First-principles data

## Cr4MnAl intermetallic in P4/mmm
r²SCAN results
remark: metallic, and in good metals electrons carry most of the heat
B/G: 0.90
longitudinal sound velocity: 5.89 km/s
shear wave velocity: 3.95 km/s
mean sound velocity v_m: 4.31 km/s
Debye temperature θ_D: 538 K
theoretical minimum κ_L: 1.3 W/m·K

## NbCoIrZn intermetallic in F-43m
r²SCAN results
remark: metallic, and in good metals electrons carry most of the heat
B/G: 2.85
longitudinal sound velocity: 5.16 km/s
shear wave velocity: 2.52 km/s
mean sound velocity v_m: 2.83 km/s
Debye temperature θ_D: 348 K
theoretical minimum κ_L: 0.97 W/m·K

## BiNi2BP2O10 in P2_1/m
r2SCAN+U results
B/G: 1.86
longitudinal sound velocity: 6.21 km/s
shear wave velocity: 3.48 km/s
mean sound velocity v_m: 3.87 km/s
Debye temperature θ_D: 522 K
theoretical minimum κ_L: 1.5 W/m·K

## Sc4AsP2 in Cmcm
r²SCAN results
remark: metallic, and in good metals electrons carry most of the heat
B/G: 1.77
longitudinal sound velocity: 6.56 km/s
shear wave velocity: 3.72 km/s
mean sound velocity v_m: 4.14 km/s
Debye temperature θ_D: 453 K
theoretical minimum κ_L: 1.1 W/m·K

## V2IrB2 (vanadium iridium boride) in Pnnm
r²SCAN results
remark: metallic, and in good metals electrons carry most of the heat
B/G: 1.94
longitudinal sound velocity: 6.96 km/s
shear wave velocity: 3.85 km/s
mean sound velocity v_m: 4.29 km/s
Debye temperature θ_D: 590 K
theoretical minimum κ_L: 1.7 W/m·K

## V5GaC2 in Immm
r²SCAN results
remark: metallic, and in good metals electrons carry most of the heat
B/G: 2.02
longitudinal sound velocity: 7.74 km/s
shear wave velocity: 4.23 km/s
mean sound velocity v_m: 4.71 km/s
Debye temperature θ_D: 625 K
theoretical minimum κ_L: 1.8 W/m·K

## Tutton salt Tl2Cu(SO4)2·6H2O
r²SCAN results
B/G: 2.91
longitudinal sound velocity: 3.25 km/s
shear wave velocity: 1.58 km/s
mean sound velocity v_m: 1.77 km/s
Debye temperature θ_D: 238 K
theoretical minimum κ_L: 0.73 W/m·K

## Rh3IrIn4 in P4/mmm
r²SCAN results
remark: metallic, and in good metals electrons carry most of the heat
B/G: 2.55
longitudinal sound velocity: 4.75 km/s
shear wave velocity: 2.41 km/s
mean sound velocity v_m: 2.70 km/s
Debye temperature θ_D: 316 K
theoretical minimum κ_L: 0.82 W/m·K

## ZnB2S4O16 in P21/c
r²SCAN results
B/G: 1.82
longitudinal sound velocity: 5.69 km/s
shear wave velocity: 3.20 km/s
mean sound velocity v_m: 3.56 km/s
Debye temperature θ_D: 467 K
theoretical minimum κ_L: 1.3 W/m·K

## Ir4Cu2B3 (iridium copper boride) in Amm2
r²SCAN results
remark: metallic, and in good metals electrons carry most of the heat
B/G: 2.50
longitudinal sound velocity: 5.18 km/s
shear wave velocity: 2.65 km/s
mean sound velocity v_m: 2.97 km/s
Debye temperature θ_D: 394 K
theoretical minimum κ_L: 1.2 W/m·K

## CaZr4Se8 (calcium zirconium selenide) in R-3m
r2SCAN+rVV10 results
remark: metallic, and in good metals electrons carry most of the heat
B/G: 1.42
longitudinal sound velocity: 4.02 km/s
shear wave velocity: 2.42 km/s
mean sound velocity v_m: 2.68 km/s
Debye temperature θ_D: 270 K
theoretical minimum κ_L: 0.56 W/m·K

## Hf2PdAl3 intermetallic in P6_3/mmc
r²SCAN results
remark: metallic, and in good metals electrons carry most of the heat
B/G: 1.55
longitudinal sound velocity: 5.40 km/s
shear wave velocity: 3.18 km/s
mean sound velocity v_m: 3.53 km/s
Debye temperature θ_D: 409 K
theoretical minimum κ_L: 1.0 W/m·K